Calculations on an N atom (in C7H20NSi, which has no bond to the surface; bonded to H, 2 C and Si; donating an H bond to O) of reacted SiMe3(NEt2) (turned into C7H20NSi (with H from the slab, with no bond to the surface)) on amorphous SiO₂ with 4.1 OH groups/nm² (adsorbate coverage of 0.69 per nm²) with PBEsol ΔSCF on r2SCAN+rVV10 geometries (remark: not checked against measurements; one small patch, and a learned potential made the glass; the surface is metastable, as it has a lower form; other products may be lower) yield a core-level N 1s binding-energy shift (relative to N bonded to 2 C and Si in gaseous SiMe3(NEt2)) of 2.41 eV. With PBEsol ΔSCF on r2SCAN geometries, we obtain for a vacancy of Si next to interstitial H in beta-Si3N4 [P63/m] (charge -3, atom: N with 1 H at 1.03 Å and 2 Si at 1.68 Å, 1.0 Å from the defect) (remark: such values missed their lab check) a N 1s XPS chemical shift vs. the equivalent site in the defect-free crystal of -1.77 eV and a N 1s BE shift referenced to the mean over N sites in the pristine host of -2.05 eV.